Calculated properties

Sr7In3O2 in P2/m, Fe(In) center (next to 2 In and 10 Sr), 1 out of 6; DFT-r2SCAN; near-Fermi-level density of states (DOS, window half-width ≈ 0.4 eV): 0.436 states/eV per atom; spin polarization ratio near the Fermi energy: -4.54 %; total spin moment per cell: 3.575 μ_B; largest local magnetic moment (spin contribution): 3.282 μ_B
Y2VIr3 in R-3m; DFT (LDA); near-Fermi-level density of states (DOS, window half-width ≈ 0.4 eV): 0.608 states/eV per atom
In3GaTeS3 in Pm; r²SCAN+rVV10; calculated maximum gap around the Fermi energy: 1.098 eV; calculated E_gap (HOMO-LUMO): 1.098 eV
Pt2Ni3Sn4 in P3m1, (11-20) facet, slab thickness = 8.3 Å; DFT-r2SCAN; work function Φ: 4.6 eV
Pb2Sn2SSe3 in P4mm, (110) facet, slab thickness = 6.0 Å; DFT-PBEsol; E_vac − E_VBM: 4.2 eV
GaAl3PSb3 in Amm2, Si(P) center, 1 out of 4; DFT-r2SCAN; a-axis lattice constant: 4.215 angstrom; cell length b: 8.503 angstrom; cell length c: 12.05 angstrom; mean dopant–neighbour distance over the 4 closest atoms: 2.469 angstrom; per-atom volume change ΔV/V0: 0.526 %
IrIn3 in Pnma, (100) facet, slab thickness = 7.5 Å; DFT-r2SCAN; near-Fermi-level density of states (DOS, window half-width ≈ 0.4 eV): 0.444 states/eV per atom
Au4Ag3Sn2 in C2/m, (100) facet, slab thickness = 13.1 Å; DFT-PBEsol; mean nearest-neighbour distance: 2.818 angstrom; slab thickness d between the centres of the outermost atoms: 11.60 angstrom; separation of the closest pair of atoms: 2.767 angstrom
PtNiAgAl3 in P3m1, (11-20) facet, slab thickness = 7.2 Å; DFT-HSE06 (remark: doubtful: it includes the strain energy of another functional's geometry); surface formation energy: 1.3 J m-2
CsScS2 in R3m, (11-20) surface, 9.6 Å film; DFT-HSE06; calculated minimum direct energy gap: 2.875 eV
Ba3MgGe2 in Ibam, (010) facet, slab thickness = 7.7 Å; DFT-r2SCAN; E_vac − E_VBM: 1.8 eV
NaTlO2 in I41/amd, Mg(Na) center, 1 out of 8; DFT-HSE06 (remark: doubtful: it includes the strain energy of another functional's geometry); substitutional energy: -1.5 eV